Calculations on rhombohedral AgBiSe2 [R-3m] with GGA-PBE (remark: doubtful: it includes the strain energy of another functional's geometry) yield a heat of formation of -0.2 eV/atom. In experiments on AgBiSe2 (P-3m1), the formation enthalpy is -94.1 kJ/mol (298 K, EMF).

With MACE-MPA-0 (machine-learned potential), we obtain for hexagonal WMoCo6 [P-6m2] (-2% uniaxial deformation along [11-20]) a volume of 11 Å3/atom.

With GGA-PBEsol, we obtain for Hf2N2O [I4/mmm] (at 4.5 GPa) a lattice parameter a of 3.933 angstrom, a cell parameter along the c axis of 10.78 angstrom, a crystal density of 7.988 g/cm^3, an average nearest-neighbor distance of 2.000 angstrom and a mean distance between the hafnium site and the 5 closest atoms of 2.074 angstrom.

Calculations on HfZrO4 [R-3m] (at 3 GPa) with r²SCAN yield a hole effective mass (harmonic mean over directions) of 0.708 m_e.

With PBE+D3(BJ), we obtain for monoclinic SnPtS4 [C2/m] (under biaxial strain of +2% in the (100) plane) a hole effective mass (harmonic mean over directions) of 0.506 m_e, a strain energy of 8.195 meV atom⁻¹ and a half-trace of the in-plane stress tensor (compression negative) of 3.188 GPa.

With PBE+D3(BJ), we obtain for monoclinic HfPtS4 [P2/m] (under biaxial strain of +2% in the (100) plane) a longest S–neighbour distance in the first coordination sphere of 2.557 angstrom and an out-of-plane strain ε_⊥ for the (100) orientation of -1.797 %.

Calculations on monoclinic Hf5NbC6 [C2/m] (under biaxial strain of -2% in the (001) plane) with GGA-PBE yield a density of states within about 0.4 eV of the Fermi energy of 0.187 states/eV per atom, a strain energy of 18.00 meV atom⁻¹ and a half-trace of the in-plane stress tensor (compression negative) of -12.02 GPa.

With SCAN, we obtain for a nanosheet of CrCl3 (using the CrBr3 cell parameters) a largest single-site spin moment (m_max) of 2.924 μ_B.